First-principles data

Task: estimate the r²SCAN result for Sc3HfN3 (I-43m).
Answer: volume per atom 13 Å³/atom